{"formula": "a-In–Ga–Zn–O with cation ratio In:Ga:Zn = 2:1:3", "case": "Zn atom (bonded to 4 O; 2.61 Å from the defect) (the higher in coupling of 2 such) at an O vacancy holding two H (charge +2; as one H on metal and a hydroxyl; the missing O was bonded to 3 In and 1 Zn; nearest metals In at 2.0 Å, Zn at 2.3 Å, In at 2.4 Å, In at 2.8 Å and Zn at 2.8 Å)", "xc": "HSE06 on r²SCAN geometries", "remark": "such values missed their lab check; a learned potential made the glass; the sign means little, as η is near 1", "QCC C_Q for Zn-67 [MHz]": -30.8}
{"formula": "amorphous In-Ga-Zn oxide (In:Ga:Zn = 1:1:4)", "case": "Zn atom (bonded to 5 O; to 4 O without the defect; 2.66 Å from the defect) at interstitial H (charge -1; as a hydroxyl; nearest metals Zn at 2.3 Å, Zn at 2.7 Å, Zn at 2.7 Å, Ga at 2.8 Å and In at 2.8 Å)", "xc": "r²SCAN", "remark": "such values missed their lab check; a learned potential made the glass; metals trap two of the electrons, and in HSE06 such forms are almost never as stable as charge +1; includes a lasting rearrangement of the glass; the sign means little, as η is near 1", "QCC C_Q for Zn-67 [MHz]": -9.6, "electric field gradient asymmetry parameter": 0.97}
{"formula": "a-In–Ga–Zn–O with cation ratio In:Ga:Zn = 5:1:3", "case": "Zn atom (bonded to 3 O and 1 H; to 4 O without the defect; 1.97 Å from the defect) at an O vacancy holding two H (charge +2; as one H on metal and a hydroxyl; the missing O was bonded to 2 In and 2 Zn; nearest metals In at 1.9 Å, Zn at 2.1 Å, Zn at 2.2 Å, In at 2.6 Å and Zn at 3.7 Å)", "xc": "r²SCAN", "remark": "such values missed their lab check; a learned potential made the glass", "QCC C_Q for Zn-67 [MHz]": 30.3, "electric field gradient asymmetry parameter": 0.74}
{"formula": "non-crystalline In-Zn oxide of metal composition In:Zn = 1:1", "case": "Zn atom (bonded to 4 O at 1.88 to 2.18 Å), pristine structure from quench run 6", "xc": "r²SCAN", "remark": "such values missed their lab check; a learned potential made the glass", "QCC C_Q for Zn-67 [MHz]": 34.5, "electric field gradient asymmetry parameter": 0.42}
{"formula": "amorphous In-Ga-Zn oxide (In:Ga:Zn = 1:2:1)", "case": "Zn atom (bonded to 3 O at 1.84 to 1.96 Å), defect-free, quenched sample 8", "xc": "r²SCAN", "remark": "such values missed their lab check; a learned potential made the glass", "QCC C_Q for Zn-67 [MHz]": 54.1, "electric field gradient asymmetry parameter": 0.48}
{"formula": "non-crystalline Ga-Zn oxide of metal composition Ga:Zn = 1:5", "case": "Zn atom (bonded to 5 O; to 4 O without the defect; 2.56 Å from the defect) at an O vacancy holding two H (charge +2; as one H on metal and a hydroxyl; the missing O was bonded to 4 Zn; nearest metals Zn at 1.9 Å, Zn at 2.0 Å, Zn at 2.4 Å, Zn at 2.7 Å and Zn at 3.5 Å)", "xc": "r²SCAN", "remark": "such values missed their lab check; a learned potential made the glass", "QCC C_Q for Zn-67 [MHz]": -23.7, "electric field gradient asymmetry parameter": 0.72}
{"formula": "a-In–Ga–Zn–O with cation ratio In:Ga:Zn = 3:1:1", "case": "Zn atom (bonded to 4 O; 2.24 Å from the defect) at an O vacancy holding one H (charge -1; as H on metal; the missing O was bonded to 2 In and 2 Zn; nearest metals Zn at 1.7 Å, In at 1.9 Å, Zn at 2.2 Å, In at 2.4 Å and Zn at 3.3 Å)", "xc": "HSE06 on r²SCAN geometries", "remark": "such values missed their lab check; a learned potential made the glass; it may ionize in a larger cell; metals trap two of the electrons, and in HSE06 such forms are almost never as stable as charge +1", "QCC C_Q for Zn-67 [MHz]": 28.2}
{"formula": "non-crystalline Ga-Zn oxide of metal composition Ga:Zn = 1:1", "case": "Zn atom (bonded to 5 O; 3.47 Å from the defect) at an O vacancy holding one H (charge +1; as H on metal; the missing O was bonded to 2 Ga and 1 Zn; nearest metals Zn at 1.9 Å, Ga at 2.0 Å, Ga at 3.1 Å, Zn at 3.3 Å and Zn at 3.5 Å)", "xc": "r²SCAN", "remark": "such values missed their lab check; a learned potential made the glass", "QCC C_Q for Zn-67 [MHz]": 13.2, "electric field gradient asymmetry parameter": 0.87}
{"formula": "amorphous In-Ga-Zn oxide (In:Ga:Zn = 1:3:2)", "case": "Zn atom (bonded to 4 O; 3.73 Å from the defect) at interstitial H (charge +1; as a hydroxyl; nearest metals Ga at 2.4 Å, Ga at 2.5 Å, Ga at 2.5 Å, Zn at 2.6 Å and In at 3.1 Å)", "xc": "r²SCAN", "remark": "such values missed their lab check; a learned potential made the glass", "QCC C_Q for Zn-67 [MHz]": -21.9, "electric field gradient asymmetry parameter": 0.83}
{"formula": "a-In–Ga–Zn–O with cation ratio In:Ga:Zn = 1:1:2", "case": "Zn atom (bonded to 4 O; 1.93 Å from the defect) at an O vacancy (charge 0; the missing O was bonded to 1 In and 2 Zn; nearest metals Zn at 1.9 Å, Zn at 2.0 Å, Ga at 2.7 Å, In at 2.7 Å and Zn at 3.5 Å)", "xc": "HSE06 on r²SCAN geometries", "remark": "such values missed their lab check; a learned potential made the glass", "QCC C_Q for Zn-67 [MHz]": 25.1}
{"formula": "non-crystalline In-Zn oxide of metal composition In:Zn = 1:3", "case": "Zn atom (bonded to 5 O; 3.01 Å from the defect) at an O vacancy (charge +2; the missing O was bonded to 4 Zn; nearest metals Zn at 1.8 Å, Zn at 1.9 Å, Zn at 2.0 Å, Zn at 2.1 Å and Zn at 3.0 Å)", "xc": "HSE06 on r²SCAN geometries", "remark": "such values missed their lab check; a learned potential made the glass", "QCC C_Q for Zn-67 [MHz]": 18.7}
{"formula": "amorphous Ga-Zn oxide (Ga:Zn = 1:2)", "case": "Zn atom (bonded to 4 O; 3.92 Å from the defect) at an O vacancy holding one H (charge +1; as H on metal; the missing O was bonded to 1 Ga and 2 Zn; nearest metals Ga at 1.7 Å, Zn at 1.9 Å, Zn at 3.3 Å, Zn at 3.3 Å and Ga at 3.3 Å)", "xc": "r²SCAN", "remark": "such values missed their lab check; a learned potential made the glass", "QCC C_Q for Zn-67 [MHz]": 20.5, "electric field gradient asymmetry parameter": 0.63}